According to HSE, the point defect Si_C in YMn2Al2C (P4/mmm) (site fraction 1/4) (remark: doubtful) has a substitution energy E_sub of -2.60 eV.

At the rev-vdW-DF2 level, the point defect As_S (site 4 of 4) in W2SnS4Se2 (P1) (site fraction 1/16) (remark: doubtful: it includes the strain energy of another functional's geometry) shows a substitution energy E_sub of 1.45 eV.

At the GGA-PBEsol level, Na2CdSiSe3S (Cm) shows a volume of 22.6 Å3/atom.

According to rMS-RPBEl, Ir6Al2B (Fm-3m) has an electronic DOS in a window of about ±0.2 eV centered on the Fermi energy of 0.561 states/eV per atom.

According to HSE, the point defect Ag_Ge in beta-germanium nitride (P63/m) (8.33% Ag substitution) has a calculated energy of the lowest unoccupied state relative to the highest occupied state of 1.338 eV, a total spin magnetic moment of the cell of 1 μ_B and a maximum local spin moment of 0.614 μ_B.

According to GGA-PBEsol, a film with its surfaces parallel to the (110) planes of Ti3TaNb (ca. 10 Å thick, in the ordered crystal's own setting, outermost Nb sites occupied by Sc) has an E_vac − E_F of 3.39 eV.

According to GGA-PBEsol, the point defect Pt_Pd in ScPdAg (I4mm) (site fraction 1/9) has an electronic DOS in a window of about ±0.4 eV centered on the Fermi energy of 0.546 states/eV per atom.

At the LDA level, As substituting for Se in a sheet of Bi2S2Se (1 in 7) shows an E_vac − E_F of 6.29 eV.